Relaxed structures from a DFT study of these cases:
- Mo(CO)6 adsorbed on hydroxylated wurtzite ZnO(0001), with 5.6 bridging OH per nm²
- the reaction Mo(CO)6 → MoC6O6* (in which the surface's O-H bond parts) on hydroxylated wurtzite ZnO(0001), with 5.6 bridging OH per nm²
- the reaction Mo(CO)6 → Mo(CO)5* + CO on hydroxylated wurtzite ZnO(0001), with 5.6 bridging OH per nm²

They can include metastable forms and reference structures, such as a clean host or a free molecule. Learned potentials proposed many of the starting structures, and made any amorphous part.

A slab (C6H12MoO60Zn48), relaxed in r2SCAN+rVV10 with the first 54 atoms held:
127
Lattice="11.174 0 0 -5.587 9.677 0 0 0 32.5" pbc="T T F"
H 0.863 1.576 6
H 6.45 1.576 6
H 0.863 4.802 6
H 6.45 4.802 6
H 0.863 8.027 6
H 6.45 8.027 6
O 0.86 1.577 6.964
O 6.447 1.577 6.964
O 3.672 3.197 6.997
O 9.259 3.197 6.997
O 0.86 4.803 6.964
O 6.447 4.803 6.964
O -1.915 6.423 6.997
O 3.672 6.423 6.997
O 0.86 8.028 6.964
O 6.447 8.029 6.964
O -1.915 9.648 6.997
O 3.672 9.648 6.997
Zn 4.475 1.585 7.592
Zn 10.062 1.585 7.592
Zn 1.898 3.19 7.626
Zn 7.486 3.19 7.626
Zn -1.112 4.81 7.592
Zn 4.475 4.81 7.592
Zn -3.688 6.416 7.626
Zn 1.898 6.416 7.626
Zn -1.112 8.036 7.592
Zn 4.475 8.036 7.592
Zn -3.688 9.642 7.626
Zn 1.898 9.642 7.626
O 4.606 1.587 9.586
O 10.193 1.587 9.586
O 1.752 3.179 9.559
O 7.339 3.179 9.559
O -0.981 4.812 9.586
O 4.606 4.812 9.586
O 1.752 6.405 9.559
O 7.339 6.405 9.559
O -0.981 8.038 9.586
O 4.606 8.038 9.586
O -3.836 9.63 9.559
O 1.752 9.63 9.559
Zn 3.638 3.2 10.166
Zn 9.225 3.2 10.166
Zn -1.949 6.425 10.166
Zn 3.638 6.425 10.166
Zn -1.949 9.651 10.166
Zn 3.638 9.651 10.166
Zn 0.864 1.565 10.272
Zn 6.451 1.565 10.272
Zn 0.864 4.791 10.272
Zn 6.451 4.79 10.272
Zn 0.864 8.016 10.272
Zn 6.451 8.016 10.272
O 3.61 3.176 12.127
O 9.222 3.201 12.142
O 3.605 6.421 12.122
O -1.981 9.62 12.146
O 3.596 9.659 12.12
O 0.841 1.562 12.218
O 6.483 1.621 12.221
O 0.881 4.762 12.232
O 6.466 4.819 12.213
O -1.992 6.435 12.152
O 6.425 8.013 12.209
O 0.895 8.02 12.252
Zn 4.576 1.568 12.685
Zn -1.028 4.823 12.733
Zn 4.56 4.809 12.701
Zn 10.122 1.565 12.8
Zn -1.009 8.02 12.755
Zn 4.528 8.05 12.755
Zn 7.393 0.003 12.911
Zn 1.801 3.132 12.904
Zn 7.411 3.242 12.909
Zn 1.809 6.369 12.894
Zn 7.345 6.432 12.936
Zn -3.843 9.62 12.876
O 4.594 1.503 14.635
O 4.513 4.789 14.62
O 10.055 1.552 14.734
O -1.01 4.902 14.686
O -0.96 8.03 14.748
O 4.439 8.063 14.67
O -3.832 9.594 14.834
O 7.322 0.087 14.885
O 1.864 3.036 14.894
O 7.467 3.342 14.893
O 1.803 6.268 14.903
O 7.326 6.464 14.913
Zn -1.965 9.62 15.153
Zn 3.76 3.143 15.321
Zn -1.969 6.454 15.327
Zn 0.935 8.01 15.31
Zn 6.398 1.757 15.381
Zn -1.817 3.238 15.393
Zn 0.807 4.636 15.405
Zn 3.714 6.412 15.391
Zn 0.689 1.506 15.596
Zn 6.257 4.855 15.586
Zn 6.218 8.043 15.601
Zn 3.655 9.615 15.613
O 5.363 3.153 16.618
O -0.161 3.321 16.677
O 5.294 6.388 16.71
O 5.524 9.653 16.742
O -1.555 6.828 17.323
O 0.839 7.845 17.276
O 3.853 0.434 17.373
O 2.804 8.853 17.357
H -0.657 7.259 17.466
H 5.315 3.023 17.572
H -0.251 3.356 17.633
H 5.143 6.425 17.659
H 5.345 9.621 17.686
C 1.628 8.743 17.812
O 8.2 2.605 17.939
C 4.762 0.542 18.103
H -1.714 6.237 18.065
C 7.46 1.876 18.453
Mo 6.321 0.462 19.345
C -0.184 8.476 20.107
O -0.681 7.498 20.442
C 2.406 9.651 20.455
C 5.525 1.752 20.697
O 3.356 9.326 21
O 5.069 2.492 21.449

A slab (C6H12MoO60Zn48), relaxed in r2SCAN+rVV10 with the first 54 atoms held:
127
Lattice="11.174 0 0 -5.587 9.677 0 0 0 32.5" pbc="T T F"
H 0.863 1.576 6
H 6.45 1.576 6
H 0.863 4.802 6
H 6.45 4.802 6
H 0.863 8.027 6
H 6.45 8.027 6
O 0.86 1.577 6.964
O 6.447 1.577 6.964
O 3.672 3.197 6.997
O 9.259 3.197 6.997
O 0.86 4.803 6.964
O 6.447 4.803 6.964
O -1.915 6.423 6.997
O 3.672 6.423 6.997
O 0.86 8.028 6.964
O 6.447 8.029 6.964
O -1.915 9.648 6.997
O 3.672 9.648 6.997
Zn 4.475 1.585 7.592
Zn 10.062 1.585 7.592
Zn 1.898 3.19 7.626
Zn 7.486 3.19 7.626
Zn -1.112 4.81 7.592
Zn 4.475 4.81 7.592
Zn -3.688 6.416 7.626
Zn 1.898 6.416 7.626
Zn -1.112 8.036 7.592
Zn 4.475 8.036 7.592
Zn -3.688 9.642 7.626
Zn 1.898 9.642 7.626
O 4.606 1.587 9.586
O 10.193 1.587 9.586
O 1.752 3.179 9.559
O 7.339 3.179 9.559
O -0.981 4.812 9.586
O 4.606 4.812 9.586
O 1.752 6.405 9.559
O 7.339 6.405 9.559
O -0.981 8.038 9.586
O 4.606 8.038 9.586
O -3.836 9.63 9.559
O 1.752 9.63 9.559
Zn 3.638 3.2 10.166
Zn 9.225 3.2 10.166
Zn -1.949 6.425 10.166
Zn 3.638 6.425 10.166
Zn -1.949 9.651 10.166
Zn 3.638 9.651 10.166
Zn 0.864 1.565 10.272
Zn 6.451 1.565 10.272
Zn 0.864 4.791 10.272
Zn 6.451 4.79 10.272
Zn 0.864 8.016 10.272
Zn 6.451 8.016 10.272
O 3.623 3.147 12.133
O 9.218 3.22 12.121
O -2.002 6.429 12.137
O 3.575 6.415 12.134
O -1.992 9.625 12.143
O 3.585 9.666 12.124
O 0.882 1.559 12.215
O 6.466 1.599 12.237
O 0.901 4.782 12.244
O 6.445 4.805 12.206
O 6.428 8.045 12.211
O 0.895 8.024 12.25
Zn 10.152 1.589 12.707
Zn -1.016 4.831 12.715
Zn 4.538 4.794 12.69
Zn -1.021 8.028 12.739
Zn 4.527 8.042 12.708
Zn 4.562 1.539 12.764
Zn 1.815 3.142 12.911
Zn 7.406 3.227 12.884
Zn 7.327 6.431 12.883
Zn -3.812 9.628 12.944
Zn 1.791 9.664 12.931
Zn 1.784 6.4 12.96
O 10.132 1.628 14.629
O 4.475 4.778 14.612
O 4.416 8.06 14.631
O 4.59 1.441 14.723
O -0.992 4.907 14.664
O -0.992 7.979 14.686
O 7.256 6.45 14.848
O 7.369 0.066 14.941
O 1.88 3.068 14.9
O 7.492 3.323 14.855
O -3.832 9.597 14.917
O 1.761 6.351 15.021
Zn -2.023 6.428 15.24
Zn 9.282 0.039 15.38
Zn 6.421 1.756 15.413
Zn 3.771 3.114 15.365
Zn -1.806 3.256 15.36
Zn 0.805 4.645 15.419
Zn 3.711 6.402 15.353
Zn -1.947 9.554 15.403
Zn 6.251 4.848 15.524
Zn 0.807 8.052 15.467
Zn 0.701 1.536 15.601
Zn 6.187 8.053 15.566
O 5.44 3.23 16.579
O 10.864 0.009 16.697
O -0.184 3.29 16.659
O 5.287 6.451 16.702
O -2.094 6.545 17.301
O -1.579 9.095 17.314
H -1.912 7.526 17.434
O 0.583 8.537 17.357
H 5.424 3.121 17.538
H -0.255 3.37 17.615
H 5.107 6.466 17.647
H 10.747 0.038 17.651
H -2.967 6.38 17.676
O 7.9 1.799 17.795
C -0.385 9.195 17.859
O 3.018 2.37 18.275
C 7.005 1.568 18.505
C 3.947 1.91 18.788
Mo 5.481 0.874 19.615
C 1.256 9.204 20.346
C -1.567 9.41 20.5
O 2 8.413 20.707
O -2.379 8.714 20.905
C 5.719 2.187 21.15
O 5.856 2.95 21.997

A slab (H12O54Zn48), relaxed in r2SCAN+rVV10 with the first 54 atoms held:
114
Lattice="11.174 0 0 -5.587 9.677 0 0 0 32.5" pbc="T T F"
H 0.863 1.576 6
H 6.45 1.576 6
H 0.863 4.802 6
H 6.45 4.802 6
H 0.863 8.027 6
H 6.45 8.027 6
O 0.86 1.577 6.964
O 6.447 1.577 6.964
O 3.672 3.197 6.997
O 9.259 3.197 6.997
O 0.86 4.803 6.964
O 6.447 4.803 6.964
O -1.915 6.423 6.997
O 3.672 6.423 6.997
O 0.86 8.028 6.964
O 6.447 8.029 6.964
O -1.915 9.648 6.997
O 3.672 9.648 6.997
Zn 4.475 1.585 7.592
Zn 10.062 1.585 7.592
Zn 1.898 3.19 7.626
Zn 7.486 3.19 7.626
Zn -1.112 4.81 7.592
Zn 4.475 4.81 7.592
Zn -3.688 6.416 7.626
Zn 1.898 6.416 7.626
Zn -1.112 8.036 7.592
Zn 4.475 8.036 7.592
Zn -3.688 9.642 7.626
Zn 1.898 9.642 7.626
O 4.606 1.587 9.586
O 10.193 1.587 9.586
O 1.752 3.179 9.559
O 7.339 3.179 9.559
O -0.981 4.812 9.586
O 4.606 4.812 9.586
O 1.752 6.405 9.559
O 7.339 6.405 9.559
O -0.981 8.038 9.586
O 4.606 8.038 9.586
O -3.836 9.63 9.559
O 1.752 9.63 9.559
Zn 3.638 3.2 10.166
Zn 9.225 3.2 10.166
Zn -1.949 6.425 10.166
Zn 3.638 6.425 10.166
Zn -1.949 9.651 10.166
Zn 3.638 9.651 10.166
Zn 0.864 1.565 10.272
Zn 6.451 1.565 10.272
Zn 0.864 4.791 10.272
Zn 6.451 4.79 10.272
Zn 0.864 8.016 10.272
Zn 6.451 8.016 10.272
O 3.582 3.193 12.126
O 9.169 3.192 12.126
O -2.006 6.419 12.125
O 3.58 6.416 12.127
O -2.005 9.645 12.125
O 3.58 9.644 12.127
O 0.887 1.575 12.229
O 6.475 1.576 12.231
O 0.887 4.799 12.23
O 6.474 4.801 12.229
O 0.889 8.027 12.23
O 6.471 8.027 12.229
Zn 4.556 1.581 12.675
Zn 10.143 1.579 12.677
Zn -1.032 4.807 12.677
Zn 4.558 4.805 12.676
Zn -1.029 8.032 12.674
Zn 4.554 8.03 12.676
Zn 1.781 3.187 12.957
Zn 7.369 3.19 12.957
Zn 1.777 6.412 12.958
Zn 7.367 6.417 12.956
Zn -3.806 9.639 12.957
Zn 1.779 9.64 12.959
O 4.536 1.573 14.6
O 10.122 1.578 14.603
O -1.051 4.804 14.602
O 4.534 4.801 14.602
O -1.053 8.026 14.597
O 4.531 8.027 14.602
O 1.802 3.186 14.964
O 7.385 3.195 14.964
O 1.796 6.414 14.969
O 7.387 6.418 14.962
O -3.788 9.64 14.963
O 1.796 9.644 14.97
Zn 3.718 3.186 15.31
Zn 9.303 3.191 15.307
Zn -1.871 6.415 15.308
Zn 3.714 6.413 15.301
Zn -1.872 9.637 15.309
Zn 3.715 9.642 15.305
Zn 0.679 1.575 15.563
Zn 6.266 1.579 15.56
Zn 0.678 4.8 15.565
Zn 6.265 4.806 15.565
Zn 0.671 8.028 15.57
Zn 6.262 8.027 15.57
O -0.305 3.191 16.695
O 5.275 3.182 16.695
O -0.317 6.416 16.699
O 5.285 6.413 16.693
O -0.321 9.629 16.699
O 5.281 9.638 16.695
H -0.434 3.193 17.647
H 5.139 3.168 17.645
H -0.452 6.422 17.65
H 5.158 6.411 17.645
H -0.463 9.612 17.649
H 5.151 9.638 17.646

A slab (C5H12MoO59Zn48), relaxed in r2SCAN+rVV10 with the first 54 atoms held:
125
Lattice="11.174 0 0 -5.587 9.677 0 0 0 32.5" pbc="T T F"
H 0.863 1.576 6
H 6.45 1.576 6
H 0.863 4.802 6
H 6.45 4.802 6
H 0.863 8.027 6
H 6.45 8.027 6
O 0.86 1.577 6.964
O 6.447 1.577 6.964
O 3.672 3.197 6.997
O 9.259 3.197 6.997
O 0.86 4.803 6.964
O 6.447 4.803 6.964
O -1.915 6.423 6.997
O 3.672 6.423 6.997
O 0.86 8.028 6.964
O 6.447 8.029 6.964
O -1.915 9.648 6.997
O 3.672 9.648 6.997
Zn 4.475 1.585 7.592
Zn 10.062 1.585 7.592
Zn 1.898 3.19 7.626
Zn 7.486 3.19 7.626
Zn -1.112 4.81 7.592
Zn 4.475 4.81 7.592
Zn -3.688 6.416 7.626
Zn 1.898 6.416 7.626
Zn -1.112 8.036 7.592
Zn 4.475 8.036 7.592
Zn -3.688 9.642 7.626
Zn 1.898 9.642 7.626
O 4.606 1.587 9.586
O 10.193 1.587 9.586
O 1.752 3.179 9.559
O 7.339 3.179 9.559
O -0.981 4.812 9.586
O 4.606 4.812 9.586
O 1.752 6.405 9.559
O 7.339 6.405 9.559
O -0.981 8.038 9.586
O 4.606 8.038 9.586
O -3.836 9.63 9.559
O 1.752 9.63 9.559
Zn 3.638 3.2 10.166
Zn 9.225 3.2 10.166
Zn -1.949 6.425 10.166
Zn 3.638 6.425 10.166
Zn -1.949 9.651 10.166
Zn 3.638 9.651 10.166
Zn 0.864 1.565 10.272
Zn 6.451 1.565 10.272
Zn 0.864 4.791 10.272
Zn 6.451 4.79 10.272
Zn 0.864 8.016 10.272
Zn 6.451 8.016 10.272
O 3.569 3.211 12.108
O 9.152 3.191 12.137
O 3.616 6.401 12.126
O -1.968 6.452 12.132
O 3.592 9.629 12.13
O -1.997 9.651 12.132
O 0.86 1.556 12.221
O 6.485 1.569 12.245
O 0.86 4.796 12.212
O 6.481 4.806 12.245
O 0.888 8.001 12.237
O 6.473 8.05 12.223
Zn 4.545 1.606 12.657
Zn 10.13 1.578 12.703
Zn -1.045 4.805 12.691
Zn 4.558 4.784 12.725
Zn 4.566 8.02 12.705
Zn -1.019 8.064 12.734
Zn 1.76 3.176 12.914
Zn 1.811 6.372 12.917
Zn 7.391 6.448 12.901
Zn 1.794 9.611 12.925
Zn 7.362 3.192 12.974
Zn -3.799 9.653 12.974
O 10.037 1.567 14.627
O 4.537 1.691 14.564
O -1.121 4.814 14.613
O 4.544 7.993 14.632
O 4.57 4.731 14.655
O -0.992 8.143 14.69
O 1.694 3.172 14.867
O 1.865 6.31 14.902
O -3.726 6.51 14.89
O 1.822 0.001 14.971
O 1.788 9.554 14.96
O 7.314 3.2 15.059
Zn -1.834 6.482 15.312
Zn 3.718 9.599 15.35
Zn 3.74 0.089 15.357
Zn 6.298 1.495 15.393
Zn 3.573 3.208 15.393
Zn 9.279 3.195 15.377
Zn 6.355 4.929 15.433
Zn 3.77 6.365 15.37
Zn 0.652 4.758 15.548
Zn 0.795 7.877 15.46
Zn 0.638 1.582 15.577
Zn 6.293 8.068 15.587
O -0.238 6.414 16.632
O -0.289 3.194 16.686
O 5.437 6.336 16.66
O 5.29 9.628 16.693
O 5.103 0.622 16.873
H 4.652 1.486 17.158
O 4.095 2.948 17.228
H -0.471 3.167 17.629
H 5.293 6.228 17.605
H -0.323 6.409 17.588
H 5.169 9.607 17.647
O 2.783 7.523 17.756
H 3.479 3.195 17.92
C 1.953 8.311 17.965
O 8.466 2.289 18.163
C 7.668 1.468 18.299
Mo 6.285 0.036 18.684
C -0.738 8.322 19.151
O -1.526 7.54 19.44
C 5.26 1.466 19.775
C 1.654 9.305 20.358
O 4.785 2.235 20.473
O 2.224 9.067 21.332

A slab (H12O54Zn48), relaxed in r2SCAN+rVV10 with the first 54 atoms held:
114
Lattice="11.174 0 0 -5.587 9.677 0 0 0 32.5" pbc="T T F"
H 0.863 1.576 6
H 6.45 1.576 6
H 0.863 4.802 6
H 6.45 4.802 6
H 0.863 8.027 6
H 6.45 8.027 6
O 0.86 1.577 6.964
O 6.447 1.577 6.964
O 3.672 3.197 6.997
O 9.259 3.197 6.997
O 0.86 4.803 6.964
O 6.447 4.803 6.964
O -1.915 6.423 6.997
O 3.672 6.423 6.997
O 0.86 8.028 6.964
O 6.447 8.029 6.964
O -1.915 9.648 6.997
O 3.672 9.648 6.997
Zn 4.475 1.585 7.592
Zn 10.062 1.585 7.592
Zn 1.898 3.19 7.626
Zn 7.486 3.19 7.626
Zn -1.112 4.81 7.592
Zn 4.475 4.81 7.592
Zn -3.688 6.416 7.626
Zn 1.898 6.416 7.626
Zn -1.112 8.036 7.592
Zn 4.475 8.036 7.592
Zn -3.688 9.642 7.626
Zn 1.898 9.642 7.626
O 4.606 1.587 9.586
O 10.193 1.587 9.586
O 1.752 3.179 9.559
O 7.339 3.179 9.559
O -0.981 4.812 9.586
O 4.606 4.812 9.586
O 1.752 6.405 9.559
O 7.339 6.405 9.559
O -0.981 8.038 9.586
O 4.606 8.038 9.586
O -3.836 9.63 9.559
O 1.752 9.63 9.559
Zn 3.638 3.2 10.166
Zn 9.225 3.2 10.166
Zn -1.949 6.425 10.166
Zn 3.638 6.425 10.166
Zn -1.949 9.651 10.166
Zn 3.638 9.651 10.166
Zn 0.864 1.565 10.272
Zn 6.451 1.565 10.272
Zn 0.864 4.791 10.272
Zn 6.451 4.79 10.272
Zn 0.864 8.016 10.272
Zn 6.451 8.016 10.272
O 3.59 3.165 12.142
O 9.191 3.228 12.12
O 3.582 6.395 12.131
O -2.018 6.451 12.125
O -1.978 9.657 12.103
O 3.58 9.666 12.143
O 0.838 1.577 12.214
O 0.895 4.763 12.243
O 6.464 4.825 12.229
O 6.415 7.988 12.2
O 6.505 1.578 12.257
O 0.931 8.023 12.252
Zn -1.006 8.042 12.642
Zn 4.585 1.571 12.696
Zn -1.033 4.844 12.682
Zn 4.556 4.791 12.7
Zn 4.52 8.034 12.719
Zn 10.111 1.603 12.75
Zn -3.832 9.608 12.801
Zn 7.398 3.236 12.921
Zn 1.793 6.373 12.943
Zn 1.787 3.13 12.956
Zn 7.354 6.44 12.988
Zn 1.812 9.643 13.016
O 4.614 1.509 14.643
O 4.507 4.728 14.631
O -1.025 4.977 14.601
O 4.379 8.011 14.628
O -0.963 8.128 14.561
O 10.042 1.707 14.674
O -3.808 9.549 14.721
O 7.429 3.334 14.92
O 1.798 3.013 14.997
O 1.764 6.283 15.003
O 7.367 6.496 14.98
O 1.776 9.662 15.115
Zn -1.977 9.645 15.188
Zn 3.705 6.359 15.342
Zn -1.885 6.559 15.319
Zn 6.403 1.724 15.424
Zn 3.739 3.105 15.357
Zn -1.835 3.362 15.39
Zn 0.766 7.935 15.421
Zn 9.377 0.011 15.521
Zn 0.68 1.348 15.485
Zn 0.721 4.633 15.456
Zn 6.266 4.869 15.578
Zn 6.161 8.097 15.631
O 5.422 9.67 16.636
O 5.353 3.048 16.69
O 5.244 6.327 16.701
O -0.515 3.854 16.868
O -0.61 7.129 16.877
O -1.894 9.308 17.245
H -1.417 8.407 17.297
H -0.235 3.158 17.471
H -0.395 6.444 17.52
H 5.261 2.922 17.639
H -2.781 9.198 17.607
H 5.138 6.365 17.654

A slab (C6H12MoO60Zn48), relaxed in r2SCAN+rVV10 with the first 54 atoms held:
127
Lattice="11.174 0 0 -5.587 9.677 0 0 0 32.5" pbc="T T F"
H 0.863 1.576 6
H 6.45 1.576 6
H 0.863 4.802 6
H 6.45 4.802 6
H 0.863 8.027 6
H 6.45 8.027 6
O 0.86 1.577 6.964
O 6.447 1.577 6.964
O 3.672 3.197 6.997
O 9.259 3.197 6.997
O 0.86 4.803 6.964
O 6.447 4.803 6.964
O -1.915 6.423 6.997
O 3.672 6.423 6.997
O 0.86 8.028 6.964
O 6.447 8.029 6.964
O -1.915 9.648 6.997
O 3.672 9.648 6.997
Zn 4.475 1.585 7.592
Zn 10.062 1.585 7.592
Zn 1.898 3.19 7.625
Zn 7.486 3.19 7.625
Zn -1.112 4.81 7.592
Zn 4.475 4.81 7.592
Zn -3.688 6.416 7.625
Zn 1.898 6.416 7.625
Zn -1.112 8.036 7.592
Zn 4.475 8.036 7.592
Zn -3.688 9.642 7.625
Zn 1.898 9.642 7.625
O 4.606 1.587 9.586
O 10.193 1.587 9.586
O 1.752 3.179 9.559
O 7.339 3.179 9.559
O -0.981 4.812 9.586
O 4.606 4.812 9.586
O 1.752 6.405 9.559
O 7.339 6.405 9.559
O -0.981 8.038 9.586
O 4.606 8.038 9.586
O -3.836 9.63 9.559
O 1.752 9.63 9.559
Zn 3.638 3.2 10.166
Zn 9.225 3.2 10.166
Zn -1.949 6.425 10.166
Zn 3.638 6.425 10.166
Zn -1.949 9.651 10.166
Zn 3.638 9.651 10.166
Zn 0.864 1.565 10.272
Zn 6.451 1.565 10.272
Zn 0.864 4.791 10.272
Zn 6.451 4.79 10.272
Zn 0.864 8.016 10.272
Zn 6.451 8.016 10.272
O 3.569 3.188 12.132
O 9.166 3.165 12.13
O -1.984 6.405 12.131
O 3.586 6.418 12.114
O -1.992 9.612 12.138
O 3.617 9.671 12.134
O 6.434 1.588 12.211
O 0.894 4.814 12.24
O 6.452 4.814 12.216
O 6.489 8.013 12.223
O 0.883 8.053 12.23
O 0.895 1.571 12.255
Zn 4.569 8.027 12.649
Zn 4.53 1.572 12.701
Zn -1.035 4.78 12.671
Zn 4.545 4.802 12.697
Zn -1.025 8.01 12.73
Zn 10.163 1.596 12.766
Zn 7.379 0.007 12.896
Zn 7.34 3.196 12.916
Zn 1.796 6.448 12.921
Zn 1.779 3.196 12.965
Zn 7.382 6.396 12.951
Zn -3.795 9.616 12.953
O 4.451 1.545 14.624
O -1.029 4.698 14.594
O 4.467 4.799 14.614
O 4.549 8.009 14.563
O 10.19 1.611 14.727
O -0.993 7.939 14.679
O 7.423 0.086 14.882
O 7.295 3.199 14.883
O 7.432 6.358 14.936
O 1.802 6.525 14.939
O 1.746 3.241 15.022
O -3.773 9.558 14.973
Zn 9.174 3.162 15.315
Zn -1.841 6.319 15.345
Zn 3.73 9.62 15.252
Zn 3.687 3.184 15.365
Zn 0.743 4.924 15.405
Zn 3.722 6.435 15.357
Zn -1.853 9.569 15.35
Zn 0.83 1.523 15.543
Zn 6.288 7.926 15.529
Zn 0.803 8.184 15.478
Zn 6.217 1.621 15.579
Zn 6.227 4.778 15.59
O 5.247 3.169 16.674
O 5.327 6.373 16.652
O -0.246 9.598 16.664
O -0.475 5.809 16.841
O 5.061 9.288 16.792
O -1.641 3.52 17.292
H -1.194 4.415 17.315
O 0.224 1.561 17.485
H -0.973 2.871 17.605
H 5.242 3.126 17.635
H -0.151 6.373 17.551
H 5.272 6.462 17.609
H -0.279 9.614 17.625
C 10.65 0.538 17.707
O 2.097 7.811 17.673
C 2.688 8.539 18.37
O 7.028 2.211 18.812
C 7.913 1.513 19.048
Mo 9.332 0.124 19.489
O 5.761 7.356 19.808
C 5.064 8.269 19.771
C -0.662 1.532 20.459
O -0.006 2.331 20.941
C 2.727 9.335 21.174
O 2.156 9.065 22.133
